Calculated properties

Crystal; Symmetry; Case; Method; Remark; Calculated band gap [eV]; experiment
Co3As; Pm-3n; -; HISS; -; 0.0; -
VZrTiTe₆; Cm; (001) plane strained biaxially by -0.8%; r2SCAN; -; 0.0; -
BiSnIn₂Au; P3m1; (0001) plane strained biaxially by +1.5%; HSE06; -; 0.0; -
Zn₂Sn₂TeSSe₂; P3m1; -; HSE06; -; 0.4; -
Cr₂FeSrO₈; P3̄m1; ε = +2% along [112̄0], all other strain components zero; PBEsol; -; 0.0; -
RhBaO₆Br; P312; lattice parameters set to BaRhO₆I values; B1WC; -; 1.6; -
AlAuV₄B₂; P6̄m2; -; HSE06; -; 0.0; -
SnCr₂C; R3m; -; rMS-RPBEl; -; 0.0; -
Sn₂TiSSe₅; P3m1; -; GW (G₀W₀@PBE); -; 1.0; -
HfIn₂SiO₇; Cm; -; HSE06; -; 4.5; -
B1 CdO; -; (001) plane strained biaxially by +1.6%; HSE12s; doubtful; 1.1; unstrained CdO (Fm-3m): optical gap = 2.5 eV (direct)
ZnPbS₂O₈; P3̄; lattice parameters set to BaZnS₂O₈ values; r2SCAN; -; 4.9; -
Ni₅Mn; P6̄2m; (0001) plane strained biaxially by -2.25%, remaining dimensions unchanged; mBEEF; -; 0.0; -
In6PAs5; R3; -; PBE0; -; 1.2; -
TaNa₂CsSe₃O; Cm; under 3 GPa; evGW0@r2SCAN; -; 4.7; -
InRhFeHf; P4̄2m; -; HSE06; -; 0.0; -